Compound, Space group, Case, Method, Remark, Result
isolated neutral Cr–Mo diatomic system, -, "lowest electronic state found, relative to the separate atoms", scalar-relativistic r2SCAN, not checked against measurements, two-body interaction energy at 2 Å separation -1.307 eV
reaction Mo((CH3)3CN)2(N(CH3)2)(NH3)* → Mo((CH3)3CN)2(N(CH3)2)(NH2)* + H* on Mo/N-terminated β-Mo2N(001), -, -, optB88-vdW//rev-vdW-DF2, this method puts whole depositions too far uphill; the program warned about an electronic state, "reaction energy E_rxn, non-interacting separate adsorbates -1.38 eV"
MoO₂Br₂ adsorbed on the Mo(110) surface precovered with 23.2 × 10^14 B atoms/cm², -, 1.12 nm² cell, rev-vdW-DF2, -, Mo–Br bond length in the adsorbate 2.40 Å; max. Mo-O bond length (adsorbate) 1.70 Å
an interstitial H2 molecule in amorphous In-Ga-Zn oxide (In:Ga:Zn = 2:2:1), -, -, r2SCAN meta-GGA, a learned potential made the glass; not checked against measurements, "H₂ migration barrier standard deviation (lowest single hop per site, over sites next to voids, defect charge 0) 0.27 eV; σ of the lowest single-step E_a over void-adjacent sites (H₂ → M–H + O–H, q = 0) 0.30 eV"
tetragonal BaPd₂P₄, "I4/mmm, no. 139", r2SCAN structure, GGA-PBEsol, -, ⟨v_F⟩ 5.33 ×10⁵ m/s
gaseous Ru(allyl)(CO), -, name: (allyl)(carbonyl)ruthenium, ωB97M-V//ωB97X-D3(BJ), not checked against measurements; a ground state's spin is unsure, anion VDE 1.07 eV
gas-phase dissociative electron attachment e⁻ + Ta(O)Me2 → TaMe2 + O⁻, -, -, B2GP-PLYP-D3(BJ)//ωB97X-D3(BJ), not checked against measurements; spin-contaminated, thermochemical reaction threshold ΔE(0 K) 7.09 eV
amorphous SiO2 with 4.1 OH per nm², -, "etch step (*O)2SiF2 + CF2(g) → (*O)SiF2-CF2-*O (CF2 inserting into the Si-O back bond; once the site has reacted with 1 HF), at a site with one Si that starts bonded to F at 1.57, F at 1.58, O at 1.59 and O at 1.61 Å, whose 1.61 Å bond breaks, 1.45 nm² cell", HSE06-D3(BJ)//r2SCAN+rVV10, "r2SCAN+rVV10 missed its lab check on barriers; one patch of a glass that a learned potential made; one site of one small amorphous model; the surface is metastable, as it has a lower form", "intrinsic activation barrier (referenced to the adsorbed reactants) 0.65 eV; transition state energy E_TS referenced to the free reactants 0.29 eV; backward activation energy E_a,b 1.26 eV"